formula	space group	theory	density of states within about 0.2 eV of the Fermi level [states/eV per atom]	shear modulus (Hill average) [GPa]	Young's modulus (Hill average) [GPa]	elastic constant C11 [GPa]	elastic constant C12 [GPa]	elastic constant C13 [GPa]
intermetallic ScAuAg	P4/mmm, no. 123	PBEsol	0.392	44.44	118.8	142.4	119.8	89.28